Formula & Space group & Case & Theory & Remark & Result & experimental value \\
\hline
4H-SnSe2 & P63mc & sheet, 3 layers & DFT-LDA & doubtful & ionisation energy 6.14 eV & - \\
ordered Ba$_{0.5}$Ca$_{0.5}$Ga$_{4}$ & Cmmm & - & DFT (PBE) & - & average volume per atom 22.2 Å³/atom & - \\
CsO$_{3}$Cl & P2$_{1}$/m & Se dopant on a Cl site, x_Se = 12.5% & r2SCAN meta-GGA & - & lattice constant a 5.202 Å; unit-cell parameter b 6.047 Å; lattice parameter c 7.312 Å; average distance from the dopant site to its 3 nearest neighbors 1.666 Å; per-atom volume change ΔV/V$_{0}$ 0.706 % & - \\
Cd2ZnSSe2 & Cm & Cu substituting for Zn (next to 1 S and 3 Se), 16.7% Cu & DFT-LDA & doubtful & M$_{tot}$ per cell 0.492 μB; maximum spin magnetic moment on a single atom 0.149 μB & - \\
NiTeSe (11$\bar{2}$0) & P3m1 & 5.5 Å thin film & DFT-LDA & - & average DOS within approximately ±0.2 eV of the Fermi level 0.709 states/eV per atom & - \\
ordered ZrPtSe$_{0.5}$S$_{3.5}$ & - & two-dimensional crystal & r2SCAN meta-GGA & doubtful & CBM depth below vacuum 5.28 eV & - \\
WMoS4 & R3m & under +1% of biaxial strain in the (0001) plane & PBE+D3(BJ) & - & lattice constant a 3.185 Å; lattice parameter c 35.89 Å & - \\
ordered Sn$_{0.5}$Ge$_{0.5}$ & R$\bar{3}$m & Sb dopant on a Sn site, substitution level 1/14 & DFT-LDA & - & average DOS within approximately ±0.4 eV of the Fermi level 0.196 states/eV per atom & - \\
Co2CuAl & - & (001) film, about 8 Å thick (on the ordered crystal's own axes) & DFT (PBEsol) & - & magnetic moment per atom 0.58 Bohr magnetons per atom & - \\
layered α-LiAlO$_{2}$ (11$\bar{2}$0) & - & 4.2 Å thin film & DFT (PBE) & - & ionisation energy 5.25 eV & - \\
KF (001) & Fm$\bar{3}$m & 8.1 Å thin film & TPSS & - & ionisation energy 5.99 eV & KF (Fm-3m): ionisation energy 10.44 eV (photoelectric threshold) \\
AlScO$_{3}$ & R32 & - & PW91 & doubtful & directionally averaged hole effective mass (harmonic mean) 1.832 mₑ & - \\
Mn$_{3}$MgC & Pm$\bar{3}$m & - & r2SCAN meta-GGA & doubtful & shear modulus (VRH average) 84.52 GPa; modulus of elasticity (Hill average) 191.5 GPa; C11 207.6 GPa; C12 26.62 GPa; C44 80.76 GPa; isotropic Poisson ratio (VRH) 0.133 & - \\
ordered Hf$_{0.5}$Zr$_{0.5}$C & R$\bar{3}$m & neutral antisite Hf on the Zr sublattice, supercell size: 28 atoms & revPBE & - & average DOS within approximately ±0.4 eV of the Fermi level 0.137 states/eV per atom & - \\
KMgAs & P4/nmm & neutral K-site vacancy, 24-atom supercell, referenced to the pure elements & DFT (PBE) & - & formation energy E$_{f}$ 1.74 eV & - \\
Nb2VTiN4 & P-3m1 & neutral V vacancy, 32-atom cell, from the pure elements & revPBE & doubtful: it includes the strain energy of another functional's geometry & formation energy E$_{f}$ 2.29 eV & - \\
YVS$_{6}$ & Pm & two-dimensional crystal, 1-layer & rev-vdW-DF2 & - & cleavage energy E$_{cl}$ 0.40 J/m^2 & - \\
GeSb2Se2Te2 & - & neutral Se vacancy (next to 3 Sb) in a sheet, 28-atom cell & DFT-LDA & - & calculated largest gap near E$_{F}$ 0.207 eV; calculated energy gap between occupied and unoccupied states 0.207 eV & - \\
GeSn3O8 & P-4m2 & - & revTPSS & doubtful: it includes the strain energy of another functional's geometry & E$_{f}$ -1.29 eV/atom & - \\
ordered Al$_{0.75}$Ga$_{0.25}$Sb$_{0.25}$As$_{0.75}$ & R3m & - & GFN1-xTB (tight binding) & - & average volume per atom 23.1 Å³/atom & - \\
AuBr & - & S dopant on a Br site in a sheet, substitution level 1/18 & DFT-LDA & doubtful: the moment doesn't fit the electron count, so bands are partly filled on this k-mesh & M$_{tot}$ per cell 0.557 μB; maximum spin magnetic moment on a single atom 0.170 μB & - \\
Ga$_{6}$SeS$_{5}$ & Cm & two-dimensional crystal, thickness of 2 layers & PBE0@PBE & doubtful & CBM depth below vacuum 3.38 eV & - \\
SbVS$_{4}$ & P2/m & two-dimensional crystal, thickness of 2 layers & DFT-LDA & doubtful & vacuum work function 5.74 eV & - \\
ordered Hf$_{0.5}$Zr$_{0.5}$S$_{3}$ & - & two-dimensional crystal & HSE03 & - & ionisation energy 6.39 eV & - \\